Formula & Symmetry & Theory & Volume [Å³ per atom] \\
\hline
Gd2Y4O9 & C2/m & PBE & 14.2 \\
PO2Cl3 & #4 & r2SCAN+D4 & 22.5 \\
MnReF6 & #148 & r2SCAN+U & 14.1 \\
V4C2N & #194 & r2SCAN & 9.7 \\
ZrRuP & Pnma & r2SCAN & 15.3 \\
magnesium iodate (Mg(IO3)2) & #143 & HSE06+D3 & 13.8 \\
Cs2KI3 & C2/m & HSEsol & 51.8 \\
Fr2Ac3SbPo4 & #166 & r2SCAN+rVV10 & 46.9 \\
Pb2ReTcO6 & #225 & r2SCAN & 12.7 \\
chromium(III) tantalate (CrTaO4) & #65 & r2SCAN+U+rVV10 & 10.8 \\
CsYMo2O8 & #164 & r2SCAN & 21.3 \\
LiCu3UO8 & #156 & r2SCAN & 10.7 \\
TlTaS2 & #194 & rev-vdW-DF2 & 20.7 \\
Hf3AlO & #221 & PBE & 17.2 \\
Li6NiCl8 & Fm-3m & r2SCAN+rVV10 & 17.2 \\
CsRbGa2S4 & C2 & PBE & 31.9 \\